DFT results

Zr4P3O in Cmmm, +1.2% shear strain between [001] and [010] | MS-PBEl | density of states N(E) averaged over approximately EF ± 0.2 eV 0.519 states/eV per atom | strain energy 0.375 meV atom⁻¹ | τ 0.584 GPa
C40H24S2 in P-1, at 1 GPa | SCC-DFTB+LJ (tight binding) (remark: doubtful) | average electron effective mass 3.44 m₀
ordered Sr2InHg3Sn1.5Ge2.5 in Fmm2 | PET-MAD-S 1.6 (machine-learned potential) | volume per atom 26.4 A^3/atom
RuNi3Cu3 in I4mm | MACE-MPA-0 (machine-learned potential) | volume per atom 11.9 A^3/atom